Computed values

Formula & Symmetry & Case & Functional & Remark & Result \\
\hline
gas-phase proton-transfer reaction Ir(OH)$_{2}$F$_{4}$ + H$_{2}$O → Ir(OH)$_{3}$F$_{3}$ + HF & - & - & ωB97X-D3(BJ) & - & length of the reacting Ir–F bond in the first reactant 1.87 Å; Mayer bond order (MBO) of the reactive Ir–F bond in the first reactant 0.84; first reactant's Hirshfeld charge on iridium 0.80 e; second reactant's reacting H–O bond length 0.96 Å; Mayer bond order of the second reactant's reacting hydrogen–oxygen bond 1.00 \\
diffusion of the interstitial C along the (112)[1-10] symmetric tilt grain boundary in θ-CuAl2 & - & - & DFT (PBEsol) & not checked against measurements; some host atoms leave their sites in the lowest form & segregation energy of the defect from the CuAl$_{2}$ lattice interior (negative = trapped at the boundary) -0.31 eV \\
a Ga vacancy near the interface of pseudomorphic In0.5Ga0.5As on InP(001) & - & 5.2 Å into the In0.5Ga0.5As from interface 1, at a site bonded to 4 As & HISS & one site in one model; the defect moves or rebonds away from this site; not converged with the cell's size; the same calculation in HSE06 missed its lab check & spacing of the (q/q−1) and (q+1/q) charge transition levels, U_eff = ε(q/q−1) − ε(q+1/q), at q = +2 -0.76 eV; spacing of the (q/q−1) and (q+1/q) charge transition levels, U_eff = ε(q/q−1) − ε(q+1/q), at q = +1 1.52 eV \\
elemental silicon-I & - & nearest-neighbor N$_{Si}$–S$_{Si}$ pair, most favourable atomic arrangement for each defect charge & r2SCAN meta-GGA & - & (+1/0) charge transition level above the VBM 0.71 eV; pressure coefficient of ε(+1/0) − E$_{V}$ -10 meV/GPa; d[E$_{C}$ − ε(+1/0)]/dP -8 meV/GPa \\
BN in the cubic F-43m structure with 3.12% of the N atoms replaced by S (2.7×10²¹ cm⁻³) & - & periodic charge-neutral doping, pristine r2SCAN lattice constants, SOC not included & r2SCAN meta-GGA & not checked against measurements & number of free electrons donated by each dopant atom 1 \\
(111)-oriented TiN with one NH on every N site of the next growth layer & - & surface N atom (bonded to 3 Ti, and to In of the adsorbate; level with the adsorbate-free surface's top heavy atom) beside the adsorbed product of the step N-H* + InMe3 → N-InMe2* + CH4, adsorbate coverage of 1.08 per nm² & RPBE ΔSCF on r2SCAN+rVV10 geometries & its lab check passed, but had no case like this; an idealized termination; the product may have lower forms & BE(N 1s) relative to the Fermi edge with single-line experimental calibration 396.02 eV; N 1s BE shift from the substrate signal -1.20 eV \\
Re & P63/mmc & Zr migration by the vacancy mechanism, on Re's site, paired with a vacancy of Re & r2SCAN meta-GGA & - & QTAIM (Bader) net atomic charge of Zr at the saddle point 1.49 e; transition-state zirconium magnetic moment 0 μB; defect relaxation volume in the saddle-point configuration 3.2 Å³; nearest zirconium-rhenium distance at the transition state 2.72 Å \\
*AlHF → *AlF + *H on NiAl(100) (Al-terminated) & - & - & harmonic transition-state theory on rev-vdW-DF2 & this method missed its lab check on barriers & base-10 logarithm of the forward reaction rate constant in s⁻¹ at 200 °C 9.5; base-10 logarithm of the forward reaction rate constant in s⁻¹ at 300 °C 10.2; base-10 logarithm of the forward reaction rate constant in s⁻¹ at 400 °C 10.6; log10 of the site-normalized backward rate constant in s⁻¹ at unit coverages, 300 °C 7.6 \\
layered hexagonal (held flat) GaN with As on 4.17% of the anion sites & - & stress-free, Ga48N46As2 cell & HSE06 on r2SCAN+rVV10 geometries & not checked against measurements & total energy relative to the wurtzite structure 514.6 meV per formula unit \\
amorphous Ga-Zn oxide (Ga:Zn = 1:1) & - & O atom (bonded to 1 Ga and 3 Zn; 3.58 Å from the defect) at interstitial H (charge -1; as a hydroxyl; nearest metals Zn at 2.5 Å, Ga at 2.6 Å, Ga at 2.6 Å, Zn at 2.7 Å and Zn at 2.9 Å) & HSE06 on r2SCAN geometries & such values missed their lab check; a learned potential made the glass; metals trap two of the electrons & C_Q (e²qQ/h) of ¹⁷O -3.30 MHz \\
Si-C scission of SiF$_{3}$-C$_{2}$H$_{5}$ by OH⁻ in water, modelling a low-k film before or after plasma exposure & - & 1 M etchant, 3 more waters treated explicitly, associative channel & PBE0-D3(BJ)/SMD//B3LYP-D4 & this method missed its lab check; the change with temperature is unreliable & log₁₀(k$_{TST}$/s⁻¹) per bond (80 °C, [etchant] = 1 M) -7.7 \\
gaseous Co(CO)(NO)(NMe3)⁻ & - & doublet, anion of: carbonyl(nitrosyl)(trimethylamine)cobalt & ωB97X-D3(BJ) & - & zero point energy (ZPE) 3.715 eV \\
third transition state in the aqueous cleavage of the Si-N bond of Si(SiH3)(NH2)2-NHSiH3 (a cluster model of silicon-rich nitride) by HF with H3O⁺ & - & 3 further explicit waters, etchant at 1 mol/L, its parts already together, associative path; at this point: Si-F forms and 2 H transfers & B3LYP-D4/C-PCM & - & d(Si–N) for the bond to the leaving group 1.747 Å; imaginary frequency magnitude 166 cm⁻¹; forming Si–F bond distance 2.281 Å; ∠(incoming group···central atom–leaving group) 177 ° \\
α-aluminium oxide & - & nearest-neighbor La$_{Al}$–O$_{i}$ pair, charge +2, spin 1, about C1 symmetry, nucleus: Al with 5 O at 1.78 to 2.02 Å, 2.26 Å from the atom with the most spin & HSE06 hybrid DFT & - & ²⁷Al C$_{Q}$ -8.60 MHz; asymmetry parameter of the electric-field-gradient (EFG) tensor 0.71; spin density integrated over the atom's Voronoi cell -0.006 electrons; net s-electron spin within the atom's projector augmented-wave sphere -0.002 electrons; net p-electron spin within the atom's projector augmented-wave sphere -0.004 electrons; integrated d spin density inside the atomic PAW sphere -0.001 electrons \\
hydroxylated HfO$_{2}$($\bar{1}$11) of the monoclinic phase, with 2.3 terminal and 2.3 bridging OH groups per nm² & - & reaction O-H* + ZrBr4 → O-ZrBr3* + HBr (first ligand exchange), 1.31 nm² supercell & HSE06-D3(BJ)//r2SCAN+rVV10 & other bonds change too & calculated E$_{LUMO}$ − E$_{HOMO}$ of the thin slab in the TS configuration (surface states counted) 4.94 eV; calculated thin-slab E$_{g}$ including surface states after reaction and desorption of any gaseous byproduct 4.94 eV; vacuum-aligned highest occupied eigenvalue of the slab in the final state without any gas-phase product -7.97 eV; lowest unoccupied eigenvalue of the final-state slab (E$_{vac}$ = 0, any gas-phase product removed) -3.03 eV \\
Rh in place of one Pd atom 4.5 Å below the Pd(111) surface & - & - & rev-vdW-DF2 & this method missed its lab check on pure metals & substitution energy E$_{sub}$ (Rh on the Pd site, elemental solid reference states) 0.27 eV \\